* N interstitial near the Si(001) interface with Si4O5N2, 1.5 Å into the Si from interface 2, bonded to 3 Si at charge +1, bonded to 2 Si at charge -1: TASK (remark: one site in one model; shallow levels aren't counted; includes a wider rearrangement of the stack; its rebonding leaves an atom further out short of a bond; the defect moves or rebonds away from this site) charge state of lowest formation energy with EF at the silicon valence band edge 1 e, stable charge state at the Si CBM -1 e
* B substituting for the Si atom at a dangling-bond site (three Si back bonds) near the Al2O3/Si(001) interface, 0.9 Å beneath the top (001) surface of Si in contact with Al2O3, interface 1: HSE06 (remark: one site in one model; shallow levels aren't counted) charge state of lowest formation energy with EF at the silicon valence band edge 0.00 e, stable charge state at the Si CBM -1 e